First-principles data

| crystal | symmetry | method | V/N [Å³ per atom] |
|---|---|---|---|
| tetragonal BaGeO2S | P4/mmm | MACE-MPA-0 (machine-learned potential) | 16.9 |